| Crystal | Case | Method | Remark | Common logarithm of that cell's permeation coefficient in mol/(m s Pa) for a dilute gas at 25 °C | Common logarithm of that cell's permeation coefficient in mol/(m s Pa) for a dilute gas at 200 °C | Common logarithm of that cell's permeation coefficient in mol/(m s Pa) for a dilute gas at 400 °C | Common logarithm of that cell's permeation coefficient in mol/(m s Pa) for a dilute gas at 900 °C |
|---|---|---|---|---|---|---|---|
| bond-switch-generated a-SiO₂ of normal density | one Ne atom, at the bottleneck of one simulation cell, centered 2.52 Å from the nearest atom of the unperturbed glass, shortest guest–host contact Ne···O 2.59 Å | transition-state theory on r²SCAN+rVV10 | this method missed its lab check on average over such films; the glass is a bond-switching model; uncertain by an order of magnitude or more; this model of silica is too open, and so too permeable | -13.3 | -13.2 | -13.2 | -13.1 |